Computed values

compound	case	functional	remark	result
In-Ga-Zn oxide (amorphous, 4:1:1 metal atomic ratio)	O atom (neighbours Ga at 1.90 Å (which has 5 O), In at 2.12 Å (6 O), In at 2.22 Å (6 O), Zn at 2.27 Å (5 O)), defect-free cell from quench 4, reconstructed into a lower-energy geometry, 1 eV spectral smearing, energy scale anchored to the experimental peak of ZnO	LAK with a full core hole on r²SCAN geometries	not checked against measurements; a learned potential made the glass	cross section at the 1st of 2 maxima in the O K-edge NEXAFS spectrum 1.09 Mb; O K-edge XAS peak cross-section (peak 2 of 2) 0.92 Mb
In-Ga-Zn oxide (amorphous, 3:1:1 metal atomic ratio)	O atom (neighbours In at 2.01 Å (which has 5 O), In at 2.07 Å (5 O), In at 2.08 Å (6 O); 2.83 Å from the defect) at an O vacancy (charge 0; the missing O was bonded to 3 In; nearest metals In at 1.7 Å, In at 1.8 Å, In at 2.2 Å, In at 3.2 Å and Ga at 3.6 Å), broadening = 1 eV, energy calibrated to expt. ZnO peak	r²SCAN with half a core hole	not checked against measurements; a learned potential made the glass	cross section at the 1st of 3 maxima in the O K-edge NEXAFS spectrum 0.89 Mb; O K-edge XAS peak cross-section (peak 2 of 3) 0.78 Mb; σ_peak (O K-edge XAS, peak 3 of 3) 0.89 Mb
amorphous InGaZnO4 of low density (4.75 g/cm³)	O atom (of a hydroxyl; neighbours Zn at 2.02 Å (which has 4 O), Zn at 2.12 Å (4 O), In at 2.15 Å (5 O); H at 0.978 Å; 0.98 Å from the defect) at interstitial H (charge +1; as a hydroxyl; nearest metals Zn at 2.3 Å, Zn at 2.4 Å, In at 2.6 Å, Zn at 2.7 Å and Ga at 2.9 Å), 1 eV broadening, energy scale calibrated to ZnO's measured peak	r²SCAN with half a core hole	not checked against measurements; a learned potential made the glass	cross section at the 1st of 3 maxima in the O K-edge NEXAFS spectrum 1.08 Mb; O K-edge XAS peak cross-section (peak 2 of 3) 1.27 Mb; σ_peak (O K-edge XAS, peak 3 of 3) 0.61 Mb
In-Ga-Zn oxide (amorphous, 10:1:1 metal atomic ratio)	O atom (neighbours Ga at 1.85 Å (which has 4 O), In at 2.04 Å (5 O), In at 2.22 Å (5 O); 2.87 Å from the defect) at an O vacancy (charge +2; the missing O was bonded to 3 In; nearest metals In at 2.3 Å, In at 2.5 Å, In at 3.0 Å, In at 3.2 Å and In at 3.5 Å), broadening = 1 eV, energy calibrated to expt. ZnO peak	LAK with a full core hole on r²SCAN geometries	not checked against measurements; a learned potential made the glass	cross section at the 1st of 3 maxima in the O K-edge NEXAFS spectrum 0.70 Mb; O K-edge XAS peak cross-section (peak 2 of 3) 0.72 Mb; σ_peak (O K-edge XAS, peak 3 of 3) 0.76 Mb
In-Ga-Zn oxide (amorphous, 1:2:1 metal atomic ratio)	O atom (neighbours Ga at 1.90 Å (which has 4 O), Zn at 1.99 Å (4 O), In at 2.13 Å (6 O), In at 2.20 Å (6 O)), sample 4, generated by quenching, no defect introduced, smeared by 1 eV, energy axis anchored to the peak position measured for ZnO	r²SCAN with a full core hole	not checked against measurements; a learned potential made the glass	cross section at the 1st of 2 maxima in the O K-edge NEXAFS spectrum 1.35 Mb; O K-edge XAS peak cross-section (peak 2 of 2) 0.84 Mb
In-Ga-Zn oxide (amorphous, 1:1:2 metal atomic ratio)	O atom (neighbours Zn at 2.02 Å (which has 4 O), In at 2.15 Å (5 O), In at 2.15 Å (6 O), In at 2.17 Å (5 O)), sample 2, generated by quenching, no defect introduced, smeared by 1 eV, energy axis anchored to the peak position measured for ZnO	r²SCAN with a full core hole	not checked against measurements; a learned potential made the glass	cross section at the 1st of 3 maxima in the O K-edge NEXAFS spectrum 0.91 Mb; O K-edge XAS peak cross-section (peak 2 of 3) 0.87 Mb; σ_peak (O K-edge XAS, peak 3 of 3) 0.82 Mb
amorphous In2O3	O atom (neighbours In at 2.12 Å (which has 5 O), In at 2.13 Å (5 O), In at 2.19 Å (6 O), In at 2.26 Å (6 O)), defect-free, quenched sample 4, 1 eV broadening, energy scale calibrated to ZnO's measured peak	LAK with a full core hole on r²SCAN geometries	not checked against measurements; a learned potential made the glass	cross section at the 1st of 3 maxima in the O K-edge NEXAFS spectrum 1.06 Mb; O K-edge XAS peak cross-section (peak 2 of 3) 0.83 Mb; σ_peak (O K-edge XAS, peak 3 of 3) 0.33 Mb
amorphous In-Ga-Zn oxide (In:Ga:Zn = 1:1:4)	O atom (neighbours Zn at 1.89 Å (which has 3 O), Zn at 2.05 Å (5 O), Zn at 2.06 Å (4 O), Zn at 2.15 Å (4 O); 2.86 Å from the defect) at an O vacancy (charge 0; the missing O was bonded to 4 Zn; nearest metals Zn at 1.7 Å, Zn at 1.8 Å, Zn at 2.0 Å, Zn at 2.1 Å and Zn at 2.8 Å), 1 eV broadening, energy scale calibrated to ZnO's measured peak	LAK with a full core hole on r²SCAN geometries	not checked against measurements; a learned potential made the glass	cross section at the 1st of 4 maxima in the O K-edge NEXAFS spectrum 1.00 Mb; O K-edge XAS peak cross-section (peak 2 of 4) 0.73 Mb; σ_peak (O K-edge XAS, peak 3 of 4) 0.68 Mb; cross section at the 4th of 4 maxima in the O K-edge XANES 0.45 Mb
In-Ga-Zn oxide (amorphous, 5:1:6 metal atomic ratio)	O atom (neighbours Zn at 1.95 Å (which has 4 O), In at 2.04 Å (5 O), In at 2.09 Å (6 O)), sample 4, generated by quenching, no defect introduced, smeared by 1 eV, energy axis anchored to the peak position measured for ZnO	r²SCAN with a full core hole	not checked against measurements; a learned potential made the glass	cross section at the 1st of 4 maxima in the O K-edge NEXAFS spectrum 0.72 Mb; O K-edge XAS peak cross-section (peak 2 of 4) 0.74 Mb; σ_peak (O K-edge XAS, peak 3 of 4) 0.91 Mb; cross section at the 4th of 4 maxima in the O K-edge XANES 0.31 Mb
In-Ga-Zn oxide (amorphous, 1:3:6 metal atomic ratio)	O atom (neighbours Ga at 1.83 Å (which has 4 O), Zn at 1.95 Å (4 O), Zn at 1.95 Å (4 O)), sample 3, generated by quenching, no defect introduced, smeared by 1 eV, energy axis anchored to the peak position measured for ZnO	r²SCAN with half a core hole	not checked against measurements; a learned potential made the glass	cross section at the 1st of 2 maxima in the O K-edge NEXAFS spectrum 1.30 Mb; O K-edge XAS peak cross-section (peak 2 of 2) 0.58 Mb
amorphous In-Ga oxide (In:Ga = 1:1)	O atom (neighbours Ga at 1.92 Å (which has 5 O), In at 2.15 Å (6 O), In at 2.22 Å (6 O), In at 2.28 Å (6 O)), defect-free, quenched sample 1, 1 eV broadening, energy scale calibrated to ZnO's measured peak	r²SCAN with a full core hole	not checked against measurements; a learned potential made the glass	cross section at the 1st of 3 maxima in the O K-edge NEXAFS spectrum 0.84 Mb; O K-edge XAS peak cross-section (peak 2 of 3) 0.79 Mb; σ_peak (O K-edge XAS, peak 3 of 3) 0.91 Mb
indium zinc oxide (amorphous, 1 In per 1 Zn)	O atom (neighbours Zn at 1.96 Å (which has 5 O), Zn at 1.97 Å (4 O), Zn at 2.04 Å (4 O), In at 2.17 Å (6 O)), sample 2, generated by quenching, no defect introduced, smeared by 1 eV, energy axis anchored to the peak position measured for ZnO	r²SCAN with half a core hole	not checked against measurements; a learned potential made the glass	cross section at the 1st of 3 maxima in the O K-edge NEXAFS spectrum 1.17 Mb; O K-edge XAS peak cross-section (peak 2 of 3) 0.96 Mb; σ_peak (O K-edge XAS, peak 3 of 3) 0.49 Mb